Computed values

## tetragonal barium chromium tungsten oxide (Ba₂CrWO₆) (#139), (100) facet, on: cation, u: W 6
r2SCAN+U with 6 eV on W results
remark: with the H2O split
adsorption energy of H₂O at a cation site: -2.27 eV